At the DFT (PBE) level, a 2D sheet of HfSSe shows a computed direct band gap of 1.653 eV.